Within AM05, a Ta-on-Zr substitution (site 1 of 2) in ordered Hf0.25Zr0.75O2 in Amm2 (1 in 6) is found to have a net spin magnetic moment per cell of 0.952 Bohr magnetons and a maximum site-projected spin moment of 0.589 Bohr magnetons.
Neutral antisite Be on the Se sublattice in zinc-blende BeSe (54-atom cell) was studied in r2SCAN+D3(BJ), where its net spin magnetic moment per cell equals 2 Bohr magnetons and its maximum site-projected spin moment equals 0.371 Bohr magnetons.
Within PBEsol, a Sb-on-Te substitution in ordered CdSe0.5Te0.5 in P3m1 (1 in 9) (remark: doubtful) is found to have a net spin magnetic moment per cell of 0.001 Bohr magnetons and a maximum site-projected spin moment of 0.000 Bohr magnetons.
I substituting for S (next to 3 Mo) in W3MoS2Se6 in P3m1 (1 in 6) was studied in r²SCAN (remark: doubtful: the moment doesn't fit the electron count, so bands are partly filled on this k-mesh), where its net spin magnetic moment per cell equals 0.564 Bohr magnetons and its maximum site-projected spin moment equals 0.130 Bohr magnetons.